Computed values

Formula, Space group, System, Functional, Result
In₅P₃S₃, "Pmm2, #25", -, PET-OMat-S (machine-learned potential), formation energy -0.37 eV per atom
(110)-oriented Cs₅HF₄ surface, "I4/m, #87", 20.1 Å film, HSE12s, computed band gap 3.09 eV
modified-fluorite RuO₂, -, "Si_O, 12.5% Si", r2SCAN+rVV10, density of states within about 0.4 eV of the Fermi level 0.716 states/eV per atom
VFe₄Pt₅, "P4/mmm, #123", -, SevenNet-l3i5 (machine-learned potential), lowest optical phonon at the zone centre (negative if imaginary) 36.13 cm⁻¹